Simulation summary

Within WC, CrMo2Ir6Zn3 intermetallic [Cmmm] is found to have a density of states within about 0.4 eV of the Fermi level of 0.584 states/eV per atom.